DFT results

- ScInAl2N4 (P-4m2), biaxially strained by -2.4% in the (100) plane: hybrid DFT (HSE06) calculated electronic band gap 3.09 eV
- Rb2Ca2PAs (P4mm): hybrid DFT (HSE06) calculated electronic band gap 2.14 eV
- Nb5TaC3N3 (P3m1): hybrid DFT (HSE06) calculated electronic band gap 0.00 eV
- LiBeZrAu (F-43m): PBEsol+SOC calculated electronic band gap 0.78 eV
- Ca2TlIO6 (R3): evGW0@PBEsol calculated electronic band gap 4.62 eV
- K2CdZrO4 (I-4): GW (G₀W₀@HSE06) calculated electronic band gap 4.85 eV
- PbZn4S4Te (R3m), in the unit cell of CdZn4S4Te: hybrid DFT (HSE06) calculated electronic band gap 0.91 eV
- IBr (Cmcm): RS-DDH+SOC calculated electronic band gap 2.89 eV